With HSE06, we obtain for the point defect Cd_Ga in Al5GaSb6 in R3 (substituted fraction x = 1/4) (remark: doubtful: it includes the strain energy of another functional's geometry) a substitution energy of 0.9 eV. With LDA, we obtain for Cd substituting for Au in BaMg2Au in R3m (1 in 8) (remark: doubtful: it includes the strain energy of another functional's geometry) a substitution energy of 1.2 eV. With PBEsol, we obtain for the point defect Pb_Ga in Cu2Ga2S3Te in C2 (substituted fraction x = 1/8) a substitution energy of 1.5 eV. Calculations on the point defect W_Nb (next to 8 Mn and 6 Nb) in Mn2Nb3Ru in P4/mmm (substituted fraction x = 1/12) with PBEsol yield a substitution energy of 0.6 eV. With PBEsol+D3(BJ), we obtain for the point defect Si_In (next to 1 In and 3 Se) in GaIn2Se3 in C2/m (substituted fraction x = 1/12) (remark: doubtful: it includes the strain energy of another functional's geometry) a substitution energy of 1.3 eV. Calculations on the point defect Bi_Ge in L12 Fe3Ge (substituted fraction x = 1/8) with PBEsol yield a substitution energy of 2.8 eV. Calculations on Ru substituting for Ir (next to 8 Ir and 4 Ni) in Ir3Ni4 in I4/mmm (1 in 15) with PBEsol yield a substitution energy of 0.0 eV. With HSE06, we obtain for O substituting for Cl (3-fold site) in Y2NCl3 in Pbcn (1 in 12) a substitution energy of 1.0 eV. With PET-OMat-S (machine-learned potential), we obtain for the point defect Ti_Si in FeSi2 in P4/mmm (substituted fraction x = 1/16) a substitution energy of 0.2 eV. With PET-OMAD-S (machine-learned potential), we obtain for the point defect Ti_Rh in L12 Rh3Ta (substituted fraction x = 1/24) a substitution energy of 0.3 eV. Calculations on the point defect Li_Ag in Ag2Ba3 in R-3 (substituted fraction x = 1/12) with HSE06 yield a substitution energy of 0.6 eV. With PET-OMat-S (machine-learned potential), we obtain for the point defect Mo_Ga in zinc-blende AsGa in F-43m (substituted fraction x = 1/16) a substitution energy of 2.6 eV. Calculations on the point defect Ni_Mo (site 2 of 2) in beta-MgMoO4 (substituted fraction x = 1/4) with r²SCAN yield a substitution energy of 9.8 eV. With PET-OMAD-S (machine-learned potential), we obtain for C substituting for P (site 6 of 7) in Ga4Al4P7As in Cm (1 in 21) a substitution energy of 2.0 eV. With r²SCAN, we obtain for the point defect N_O (next to 1 Mn) in MnO8RuSr4 in Cmmm (substituted fraction x = 1/16) (remark: not the ground state; doubtful) a substitution energy of 4.5 eV. Calculations on Ga substituting for In in Hf10In3Sb3 in P-62m (1 in 6) with HSE06 yield a substitution energy of -0.9 eV.